First-principles data

Sr3Al3SiGeNbO14 (space group P3, trigonal) by LDA => formation enthalpy -3.22 eV/atom